DFT results

crystal, symmetry, case, method, remark, result
Cu2NiSn, Cmcm, "(001) surface, 6.5 Å film", PBE, doubtful, D(E) averaged from about 0.2 eV below to about 0.2 eV above E_F 0.604 states/eV per atom
PbAl₂CaSi, "P3m1, #156", -, PBE, -, ΔE_f -0.14 eV atom⁻¹